DFT results

Compound & Space group & Theory & Remark & Mixing energy relative to Ti$_{3}$Ir and Ti$_{3}$Sb in the Pm$\bar{3}$n structure [meV/atom] \\
\hline
Ti6IrSb & Pm-3 & WC & doubtful: it includes the strain energy of another functional's geometry & 4.626 \\